| Formula | Symmetry | Functional | Calculated smallest direct gap [eV] | Calculated Eg (with SOC) [eV] | Calculated SOC-corrected minimum direct gap [eV] |
|---|---|---|---|---|---|
| Ca6Pb2NH | Fm-3m | HSE06 | 1.04 | 0.77 | 0.77 |